HfZr4Ag (space group P4/mmm), (110) surface, 6.6 Å film
functional: r²SCAN+rVV10
near-Fermi-level density of states (DOS, window half-width ≈ 0.2 eV): 1.444 states/eV per atom

SnGe8C(11-20) slab (space group R3m, No. 160), 3.9 Å film
functional: r²SCAN
near-Fermi-level density of states (DOS, window half-width ≈ 0.2 eV): 0.249 states/eV per atom

UPTe(100) slab (space group I4/mmm, No. 139), 4.0 Å film
functional: HISS
near-Fermi-level density of states (DOS, window half-width ≈ 0.2 eV): 0.222 states/eV per atom
spin polarization near EF: 75.77 %
maximum atom-resolved spin moment: 2.334 μ_B

Sr4Au2N (space group I4/mmm), (001) surface, 15.7 Å film
functional: r²SCAN
remark: doubtful
near-Fermi-level density of states (DOS, window half-width ≈ 0.2 eV): 0.508 states/eV per atom

Au6CuAl2(001) slab (space group Fmmm, No. 69), 12.4 Å film
functional: BEEF-vdW
remark: doubtful
near-Fermi-level density of states (DOS, window half-width ≈ 0.2 eV): 0.325 states/eV per atom

FePt5 (space group P-62m), (10-10) surface, 4.1 Å film
functional: PBEsol
near-Fermi-level density of states (DOS, window half-width ≈ 0.2 eV): 1.429 states/eV per atom
maximum atom-resolved spin moment: 3.270 μ_B

platinum ditelluride (space group C2/m, No. 12)
functional: rVV10
near-Fermi-level density of states (DOS, window half-width ≈ 0.2 eV): 0.316 states/eV per atom
average Fermi velocity: 5.033 10⁵ m/s

AgCu5 (space group Cmmm), (010) surface, 5.5 Å film
functional: BEEF-vdW
near-Fermi-level density of states (DOS, window half-width ≈ 0.2 eV): 0.324 states/eV per atom

Mn2Co4Ga2C, (101)-oriented film, about 8 Å thick (on the ordered crystal's own axes), with Ni for the outermost Co
functional: r²SCAN
near-Fermi-level density of states (DOS, window half-width ≈ 0.2 eV): 0.430 states/eV per atom
spin polarization near EF: 3.76 %
maximum atom-resolved spin moment: 3.462 μ_B

Ti4Fe(100) slab (space group I4/m, No. 87), 14.1 Å film
functional: LDA
near-Fermi-level density of states (DOS, window half-width ≈ 0.2 eV): 1.269 states/eV per atom

Co2NiAl(100) slab (space group I-4m2, No. 119), 7.3 Å film
functional: LDA
near-Fermi-level density of states (DOS, window half-width ≈ 0.2 eV): 1.173 states/eV per atom
spin polarization near EF: -58.07 %
maximum atom-resolved spin moment: 1.676 μ_B

Ag5Cu4(010) slab (space group Fmmm, No. 69), 4.0 Å film
functional: HSE06
near-Fermi-level density of states (DOS, window half-width ≈ 0.2 eV): 0.276 states/eV per atom